| formula | symmetry | system | method | remark | result |
|---|---|---|---|---|---|
| Pd5In | C2/m | - | PET-OMat-S (machine-learned potential) | - | volume per atom 16.0 Å³/atom |
| ScGeBiTe4 | - | sheet, +3% biaxial strain in its plane | GLLB-SC | - | computed band gap 1.38 eV |
| monoclinic C10H10Br2N2Pd | C2/m | - | r²SCAN+SOC | doubtful | average electron effective mass 1.49 m_0 |
| CrCo | P4/mmm | - | MEAM (force field) | doubtful: it relaxed to a cell whose proportions differ from the given one's by over 8% | volume per atom 11.3 Å³/atom |
| monoclinic C14H24Pb2 | C2/m | - | HSE06+D3 | doubtful | harmonic mean of the directional hole effective masses 3.248 m_0 |
| tetragonal PdAu4Ag3 intermetallic | I4/mmm | +1.2% biaxial strain in the (001) plane | PBEsol+DMFT | - | long-time d-shell moment in the paramagnet (maximum over sites) 0.008 μ_B; largest instantaneous d-shell magnetic moment 0.590 μ_B; mass enhancement m*/m 1.006 |
| tetragonal BeMnTe2 (beryllium manganese telluride) | I-42d | - | TASK | - | harmonic mean of the directional hole effective masses 0.478 m_0; max. atomic spin moment ms 4.422 μ_B |
| hexagonal SnC (tin carbide) | P6_3mc | -0.8% uniaxial strain along [11-20] | SevenNet-0 (machine-learned potential) | - | E_strain 0.661 meV per atom; σ (uniaxial, tension positive) -1.615 GPa |
| hexagonal Hf3CdC2 (hafnium cadmium carbide) | P6_3/mmc | +2.4% biaxial strain in the (11-20) plane | SCAN+rVV10 | - | D(E) averaged from about 0.4 eV below to about 0.4 eV above EF 0.353 states/eV per atom |
| YAgSe2 | C2/m | +3% biaxial strain in the (100) plane, other dimensions held | HSE | - | computed band gap 2.67 eV |
| monoclinic Pt2SnSi (platinum tin silicide) | P2_1/m | on the lattice of Pt2GaSi | r²SCAN | - | D(E) averaged from about 0.2 eV below to about 0.2 eV above EF 0.276 states/eV per atom |
| Ga5AlP3As3 | P3m1 | - | GGA-PBEsol | - | average electron effective mass 0.09 m_0 |